Task: estimate the r2SCAN+rVV10//rev-vdW-DF2 result for the reaction Ru(tmm)* + O* → Ru* + CH2C(CH2)CH2O* on Ru(0001) (tmm: trimethylenemethane) (remark: the same calculation in rev-vdW-DF2 missed its lab check; the saddle is only one stage's, and another may be higher; a much lower path may exist; DFT didn't follow the whole path).
Answer: activation energy relative to the separately adsorbed reactants 2.40 eV

Q: What does optB88-vdW//rev-vdW-DF2 give for the surface reaction Mo(OH)(ads) + H(ads) → Mo(ads) + H2O(ads) on Mo(321) (remark: the same calculation in rev-vdW-DF2 missed its lab check; the saddle is only one stage's, and another may be higher; DFT didn't follow the whole path)?
A: The activation energy relative to the separately adsorbed reactants is 1.94 eV.